First-principles data

transition-state theory on HSE06-D3(BJ)//r²SCAN+rVV10 gives the reaction N-H* + MoOCl4 → N-MoOCl3* + HCl on α-cristobalite SiO2(101) with 4.9 NH2 per nm² (1.63 nm² cell, gas at 10 Pa) (remark: not checked against measurements; the adsorbed by-product has given its proton to another atom; the slab has a lower form; the surface is metastable, as it has a lower form) an Arrhenius activation energy for desorption of the gaseous product at 250 °C of 0.92 eV and a decadic logarithm of the rate constant for release of the gaseous product from the surface in s⁻¹ at 250 °C of 7.6.

transition-state theory on r²SCAN+rVV10 predicts that the reaction C4H9S* + H* → BuSH at a full inhibitor layer of butanethiol (bound by BuSH + OH* → C4H9S* + H2O; 3.8 per nm²) on m-HfO2(-111) with surface hydroxyls present as bridging OH (2.3 nm⁻²) and terminal OH (2.3 nm⁻²) (slab cell with a surface area of 1.31 nm²) (remark: this method missed its lab check on layers' densities and losses) has an Arrhenius activation energy for desorption of the gaseous product at 250 °C of 1.17 eV, a base-10 logarithm of the Arrhenius A factor for release of the gaseous product from the surface, in s⁻¹, at 250 °C of 18.0 and a decadic logarithm of the rate constant for release of the gaseous product from the surface in s⁻¹ at 250 °C of 6.7.

transition-state theory on ωB97M-V//r²SCAN+rVV10 gives the reaction Si-H* + Hf(OiPr)4 → Si-OiPr* + HfH(OiPr)3 (Hf(OiPr)4 = tetraisopropoxohafnium) on H-terminated Si(100)-(2×1), one H per surface dimer atom (supercell area 2.36 nm², p_gas = 10 Pa) (remark: not checked against measurements) an Arrhenius activation energy for desorption of the gaseous product at 250 °C of 1.17 eV and a decadic logarithm of the rate constant for release of the gaseous product from the surface in s⁻¹ at 250 °C of 8.4.

transition-state theory on r²SCAN+rVV10 gives the reaction N-H* + Si(NCO)4 → N-Si(NCO)3* + HNCO on a-Si3N4 slab terminated by NH2 (4.3 nm⁻²) and NH (4.3 nm⁻²) (supercell area 1.16 nm², p_gas = 10 Pa) (remark: not checked against measurements; its edge-sharing tetrahedra may be unusually reactive; one patch of a glass that a learned potential made; the slab has a lower form) an Arrhenius activation energy for desorption of the gaseous product at 250 °C of 0.48 eV, a base-10 logarithm of the Arrhenius A factor for release of the gaseous product from the surface, in s⁻¹, at 250 °C of 16.3 and a decadic logarithm of the rate constant for release of the gaseous product from the surface in s⁻¹ at 250 °C of 11.7.

transition-state theory on optB88-vdW//r²SCAN+rVV10 gives the reaction C4H7O2* → C3H7* + CO2 at a full inhibitor layer of butanoic acid (bound by nPrCOOH → C4H7O2* + ½ H2; 5.6 per nm²) on bare TiN(100) (1.78 nm² cell) (remark: r2SCAN+rVV10 missed its lab check on layers' densities and losses; with estimated vibrations) an Arrhenius activation energy for desorption of the gaseous product at 250 °C of 0.37 eV and a decadic logarithm of the rate constant for release of the gaseous product from the surface in s⁻¹ at 250 °C of 12.5.

transition-state theory on rev-vdW-DF2//r²SCAN+rVV10 predicts that the reaction [C6H5N]H* + Hf(NEtMe)4 → [C6H5N]Hf(NEtMe)3* + HNEtMe (Hf(NEtMe)4 = tetrakis(ethylmethylamido)hafnium) at a full inhibitor layer of aniline (bound by aniline → C6H6N* + ½ H2; 1.9 per nm²) on clean ruthenium (0001) surface (supercell area 1.57 nm², p_gas = 10 Pa) (remark: not checked against measurements; with estimated vibrations) has an Arrhenius activation energy for desorption of the gaseous product at 250 °C of 0.76 eV and a decadic logarithm of the rate constant for release of the gaseous product from the surface in s⁻¹ at 250 °C of 13.0.

transition-state theory on r²SCAN+rVV10 predicts that the reaction O-H* + SiMe3(NMe2) → O-SiMe3* + HNMe2 (SiMe3(NMe2) = (dimethylamino)trimethylsilane) on amorphous Al2O3 with 7.2 OH per nm² (1.11 nm² cell, gas at 10 Pa) (remark: not checked against measurements; one patch of a glass that a learned potential made; the slab has a lower form) has an Arrhenius activation energy for desorption of the gaseous product at 250 °C of 0.74 eV, a base-10 logarithm of the Arrhenius A factor for release of the gaseous product from the surface, in s⁻¹, at 250 °C of 17.3 and a decadic logarithm of the rate constant for release of the gaseous product from the surface in s⁻¹ at 250 °C of 10.2.

transition-state theory on optB88-vdW//r²SCAN+rVV10 gives the reaction Ru(cymene)(chd·H)* + H2 → Ru(chd·H)(H2)* + cymene (with the co-reactant's H-H bond parted) on AlN(0001), with NH2 on three in four of the top Al atoms and NH3 on the rest, carrying the product of N-H* + Ru(cymene)(chd) → N-Ru(cymene)(chd·H)* (supercell area 1.00 nm², p_gas = 10 Pa) (remark: not checked against measurements; the polar slab has an unscreened field; the precursor's own reaction is doubtful; the reference surface relaxed to a lower form) an Arrhenius activation energy for desorption of the gaseous product at 250 °C of 0.81 eV and a decadic logarithm of the rate constant for release of the gaseous product from the surface in s⁻¹ at 250 °C of 9.6.

transition-state theory on optB88-vdW//r²SCAN+rVV10 predicts that the reaction Mo(CO)3(cht·H)* + H2 → MoH(CO)3* + cht·H2 on amorphous WO3 with 4.1 OH per nm² (a model of tungsten's native oxide), carrying the product of O-H* + Mo(cht)(CO)3 → O-Mo(CO)3(cht·H)* (1.46 nm² cell, gas at 10 Pa) (remark: not checked against measurements; one patch of a glass that a learned potential made; other bonds change too; the precursor's own reaction is doubtful) has an Arrhenius activation energy for desorption of the gaseous product at 250 °C of 0.90 eV and a decadic logarithm of the rate constant for release of the gaseous product from the surface in s⁻¹ at 250 °C of 9.8.

transition-state theory on optB88-vdW//r²SCAN+rVV10 gives the reaction C2F3O* + H2 → C2HF3O + H* at a full inhibitor layer of CF3COOH (bound by CF3COOH → C2OF3* + O* + ½ H2; 3.9 per nm²) on clean molybdenum (110) surface (supercell area 1.54 nm², p_gas = 10 Pa) (remark: r2SCAN+rVV10 missed its lab check on layers' densities and losses) an Arrhenius activation energy for desorption of the gaseous product at 250 °C of 1.67 eV and a decadic logarithm of the rate constant for release of the gaseous product from the surface in s⁻¹ at 250 °C of 2.8.

transition-state theory on r²SCAN+rVV10 predicts that the reaction [C3H3N2]* + Ru(tmm)(CO)3 → [C3H3N2]Ru(tmm)(CO)2* + CO (Ru(tmm)(CO)3 = tricarbonyl(trimethylenemethane)ruthenium) at a full inhibitor layer of imidazole (bound by imidazole → C3H3N2* + ½ H2; 6.1 per nm²), less one molecule per cell, on clean copper (111) surface (supercell area 1.48 nm², p_gas = 10 Pa) (remark: not checked against measurements; the separated products may be too high; with estimated vibrations) has an Arrhenius activation energy for desorption of the gaseous product at 250 °C of 1.09 eV, a base-10 logarithm of the Arrhenius A factor for release of the gaseous product from the surface, in s⁻¹, at 250 °C of 14.5 and a decadic logarithm of the rate constant for release of the gaseous product from the surface in s⁻¹ at 250 °C of 4.0.

transition-state theory on r²SCAN+rVV10 predicts that the reaction O-H* + Hf(NMe2)4 → O-Hf(NMe2)3* + HNMe2 (Hf(NMe2)4 = tetrakis(dimethylamido)hafnium) at a full inhibitor layer of bis(dimethylamino)dimethylsilane (bound by SiMe2(NMe2)2 + H* → SiC4H12N* + C2H7N; 2.0 per nm²) on native oxide of molybdenum, modeled as amorphous MoO3 with 4.1 OH per nm² (supercell area 1.46 nm², p_gas = 10 Pa) (remark: not checked against measurements; one patch of a glass that a learned potential made; with estimated vibrations) has an Arrhenius activation energy for desorption of the gaseous product at 250 °C of 0.91 eV, a base-10 logarithm of the Arrhenius A factor for release of the gaseous product from the surface, in s⁻¹, at 250 °C of 18.8 and a decadic logarithm of the rate constant for release of the gaseous product from the surface in s⁻¹ at 250 °C of 10.0.